Computed values

According to r2SCAN meta-GGA, Al5Ti (space group P6322, hexagonal) has a magnetisation μ_0M of 0.17 T and a DOS spin polarization at E_F of -44 %.
According to r2SCAN+rVV10, PtLa4Se2S (space group P2/m, monoclinic) has an interband ε_2 at 0.5 eV of 37, an interband ε_2 at 0.75 eV of 26, an interband ε_2 at 1 eV of 16, an interband ε_2 at 1.25 eV of 11, an interband ε_2 at 1.5 eV of 9.2 and an interband ε_2 at 2 eV of 3.8.
According to r2SCAN meta-GGA, AlZn2ZrHf (space group Amm2, orthorhombic) has an Al 3p orbital occupancy per atom of 2.6 and an occupied Al 3p band center relative to the Fermi level of -2.65 eV.
At the r2SCAN meta-GGA level, Ga4Cu4Hf3 (space group Immm, orthorhombic) shows a mean atomic volume of 15.4 Å³ per atom.
At the r2SCAN meta-GGA level, MoPt3 (space group Pmmn) shows a CIELAB lightness L* of 85, a CIELAB a* of 0.00, a CIELAB b* (+ yellow, − blue) of 0.00 and a C*_ab of 0.00.
According to r2SCAN meta-GGA, C4H6N2O4S (space group P-1, triclinic) has an E_g (r2SCAN, no SOC) of 2.64 eV.
According to r2SCAN meta-GGA, WTa (space group Cm, monoclinic) has a ΔH_f of -0.09 eV/atom.
According to r2SCAN meta-GGA, UPt5 (space group F-43m) has a U 6d orbital occupancy per atom of 2.9, an occupied U 6d band center relative to the Fermi level of -3.36 eV, a U 5f orbital occupancy per atom of 2.8, an occupied U 5f band center relative to the Fermi level of -0.94 eV, a Pt 5d orbital occupancy per atom of 8.9 and an occupied Pt 5d band center relative to the Fermi level of -3.22 eV.
At the r2SCAN meta-GGA level, HfSiP (space group P4/nmm, tetragonal) shows a free-carrier plasma energy without interband screening of 5.38 eV, a minimum unscreened ħω_p over polarizations of 2.60 eV, an energy of the lowest-lying plasmon of 19.63 eV, a solar absorptance at zero transmittance of 48 %, a luminous transmittance T_lum for a 10 nm thin film of 33 % and a width of the energy range where the principal components of Re ε differ in sign of 0.08 eV.
According to r2SCAN+rVV10, C8H6N2 (space group P212121, orthorhombic) has an avg. Bader charge (C) of 0.26 e, an avg. Bader charge (H) of 0.08 e and an avg. Bader charge (N) of -1.26 e.
According to r2SCAN+rVV10 shifted to the HSE06 gap, LiTlPaSe3 (space group P21/m) has a calculated onset–gap separation (E_onset − E_gap) of 0.12 eV, a direct optical absorption onset E_onset at 10 μm⁻¹ of 4.32 eV, an α_dir(589 nm) of 0.00 per μm and a theoretical maximum power conversion efficiency of a 0.5 μm thick solar cell from direct absorption of 13.1 %.
According to r2SCAN+rVV10, C14H4N2O8Zn2 (space group P42/mnm, tetragonal) has an avg. Bader charge (Zn) of 1.38 e, an avg. Bader charge (C) of 0.67 e, an avg. Bader charge (O) of -1.24 e, an avg. Bader charge (N) of -1.35 e and an avg. Bader charge (H) of 0.10 e.